First-principles data

| Crystal | Case | Theory | Remark | Result |
|---|---|---|---|---|
| amorphous HfO2 with 6.7 F per nm² | tricarbonyl(2,3-dimethylbutadiene)ruthenium adsorbed, 1.19 nm² cell, gas at 10 Pa | transition-state theory on ωB97M-V//r²SCAN+rVV10 | not checked against measurements; one patch of a glass that a learned potential made; the slab has a lower form | base-10 logarithm of the equilibrium fractional coverage of the intact adsorbate at 250 °C, without reactions -4.4 |
| TiN(111), with a full layer of O in the places of the next N, and H on one O in three, carrying the product of O-H* + CoCp2 → O-Co(C5H5)* + CpH | reaction Co(C5H5)* + H2 → CoH(C5H5)* + H* (with that H on an atom that held the fragment), 0.93 nm² supercell, gas pressure 10 Pa | transition-state theory on r²SCAN+rVV10 | not checked against measurements; the precursor's own reaction is doubtful; the product can fall back, so it assumes a further step that takes 1 s; the reference surface isn't in its lowest form; with estimated vibrations | log10 of net reaction events per site per second at 150 °C, disregarding competing reactions -15.1; log10 of net reaction events per site per second at 250 °C, disregarding competing reactions -14.5; log10 of net reaction events per site per second at 350 °C, disregarding competing reactions -14.1; log10 of net reaction events per site per second at 450 °C, disregarding competing reactions -13.9 |